Simulation summary

When monoclinic Li3CeCl7 [Cm] is calculated with r²SCAN+rVV10, the electrons per atom (filled shells, Ce 5d) is 1.9, the electrons per atom (filled shells, Ce 4f) is 0.9, the band centre from the valence band top (filled shells, Ce 4f) is -0.95 eV, the electrons per atom (filled shells, Cl 3p) is 5.5 and the band centre from the valence band top (filled shells, Cl 3p) is -1.37 eV.

When Ce8CN3Cl4 [R-3m] is calculated with r²SCAN, the electrons per atom (filled shells, N 2p) is 3.8, the band centre from the Fermi level (filled shells, N 2p) is -3.56 eV, the electrons per atom (filled shells, Cl 3p) is 5.3 and the band centre from the Fermi level (filled shells, Cl 3p) is -6.81 eV.

We ran r²SCAN on tetragonal ScNiIn5 [P4/mmm] and found that its electrons per atom (filled shells, In 5p) is 2.1 and its band centre from the Fermi level (filled shells, In 5p) is -3.74 eV.

When monoclinic Zr2RhIrBi2 [Pm] is calculated with r²SCAN, the electrons per atom (filled shells, Zr 4d) is 3.0, the band centre from the valence band top (filled shells, Zr 4d) is -2.09 eV, the electrons per atom (filled shells, Rh 4d) is 8.4, the band centre from the valence band top (filled shells, Rh 4d) is -2.56 eV, the electrons per atom (filled shells, Ir 5d) is 8.1 and the band centre from the valence band top (filled shells, Ir 5d) is -2.71 eV.

When orthorhombic HfZrTiRh [Imm2] is calculated with r²SCAN, the electrons per atom (filled shells, Rh 4d) is 8.3 and the band centre from the Fermi level (filled shells, Rh 4d) is -3.17 eV.

We ran r²SCAN on cubic Mo6GeSi [Pm-3] and found that its electrons per atom (filled shells, Mo 4d) is 5.3, its band centre from the Fermi level (filled shells, Mo 4d) is -3.13 eV, its electrons per atom (filled shells, Ge 4s) is 1.2, its band centre from the Fermi level (filled shells, Ge 4s) is -10.44 eV, its electrons per atom (filled shells, Ge 4p) is 2.9 and its band centre from the Fermi level (filled shells, Ge 4p) is -4.53 eV.

We ran r²SCAN on monoclinic Lu2Mo4O15 [P2_1/c] and found that its electrons per atom (filled shells, Lu 5d) is 1.1, its band centre from the valence band top (filled shells, Lu 5d) is -2.75 eV, its electrons per atom (filled shells, Lu 4f) is 14, its band centre from the valence band top (filled shells, Lu 4f) is -1.37 eV, its electrons per atom (filled shells, Mo 4d) is 3.4 and its band centre from the valence band top (filled shells, Mo 4d) is -3.63 eV.

We ran r²SCAN on tetragonal FrTcO4 [I4_1/amd] and found that its electrons per atom (filled shells, Tc 4d) is 4.2, its band centre from the valence band top (filled shells, Tc 4d) is -3.84 eV, its electrons per atom (filled shells, O 2p) is 4.7 and its band centre from the valence band top (filled shells, O 2p) is -1.45 eV.

We ran r²SCAN on orthorhombic Lu6Co2Ga [Immm] and found that its electrons per atom (filled shells, Lu 5d) is 2.1, its band centre from the Fermi level (filled shells, Lu 5d) is -1.70 eV, its electrons per atom (filled shells, Lu 4f) is 14, its band centre from the Fermi level (filled shells, Lu 4f) is -4.75 eV, its electrons per atom (filled shells, Co 3d) is 8.0 and its band centre from the Fermi level (filled shells, Co 3d) is -1.60 eV.

We ran r²SCAN+rVV10 on rhombohedral germanium diiodide (GeI2) [R-3m] and found that its electrons per atom (filled shells, Ge 4s) is 2.0, its band centre from the valence band top (filled shells, Ge 4s) is -6.56 eV, its electrons per atom (filled shells, Ge 4p) is 1.9, its electrons per atom (filled shells, I 5p) is 5.1 and its band centre from the valence band top (filled shells, I 5p) is -2.12 eV.

When HfZr3 [Pmmn] is calculated with r²SCAN, the electrons per atom (filled shells, Hf 5d) is 3.0, the band centre from the Fermi level (filled shells, Hf 5d) is -1.61 eV, the electrons per atom (filled shells, Zr 4d) is 3.1 and the band centre from the Fermi level (filled shells, Zr 4d) is -1.61 eV.

When orthorhombic ZrGeTeSe3 [Cmc2_1] is calculated with r²SCAN+rVV10, the electrons per atom (filled shells, Zr 4d) is 2.9, the band centre from the valence band top (filled shells, Zr 4d) is -2.84 eV, the electrons per atom (filled shells, Ge 4s) is 1.6, the band centre from the valence band top (filled shells, Ge 4s) is -8.08 eV, the electrons per atom (filled shells, Ge 4p) is 2.2 and the electrons per atom (filled shells, Te 5s) is 1.9.